Ni3Al2 intermetallic in I4/mmm
functional: r²SCAN
shear modulus: 65 GPa
Young's modulus: 174 GPa

ZnGeN2 in P-4m2
functional: r²SCAN
formation energy: -0.29 eV/atom

TiMoAl6 intermetallic in Cmmm
functional: r²SCAN
magnetic moment: 0.00 μB/atom

strontium zinc oxide (SrZnO2) in Pnma, (101) surface plane
functional: r²SCAN
remark: on (101), next to O and Sr
barrier to splitting gaseous H2 in the try's functional: 0.25 eV
barrier to splitting adsorbed H2 in the try's functional: 0.35 eV
transition-state energy for splitting H2 in the try's functional: 0.25 eV
energy of H2's fragments side by side in the try's functional: 0.18 eV

zirconium cobalt arsenide (Zr16Co2As17) in P-3m1
functional: r²SCAN
remark: the magnetic order is undecided
magnetic moment: 0.05 μB/atom

KLiCuPO4 in P32
functional: r²SCAN
magnetic moment: 0.00 μB/atom

Ag2GeBr4 in Cm
functional: derived from a search for surface states (r2SCAN)
share of the crystal's semilocal gap that the face keeps: 94 %

2H-VS2
functional: r2SCAN+rVV10
density: 3.62 g/cm³
energy above competing phases: 14 meV/atom
cohesive energy: 4.75 eV/atom

potassium lithium silicide (K7LiSi8) in Pa-3
functional: r2SCAN+rVV10
volume: 29.8 Å³/atom

zirconium telluride (Zr3Te2) in I4/mmm
functional: r²SCAN
computed band gap: 0.00 eV

Tl2Cu2SnSe4 in Ibam
functional: r2SCAN+rVV10
mean surface energy of the equilibrium shape: 0.36 J/m²
share of the equilibrium shape on its main form of face: 33 %
flatness of the equilibrium shape: 1.03
elongation of the equilibrium shape: 1.19
sphericity of the equilibrium shape: 0.94
formation energy of a 5 nm particle: -0.288 eV per atom

RbPb2I4Br in C2/m
functional: vdW-DF3-opt2
volume: 37.1 Å³/atom